Crystal; Symmetry; Case; Functional; Result
(11-20) AsGa2InSb2 surface; #156; slab thickness = 6.5 Å; GGA-PBE; theoretical band gap 0.18 eV
(11-20) InN2Sc surface; #166; slab thickness = 6.6 Å; GGA-PBE; electron affinity 4.01 eV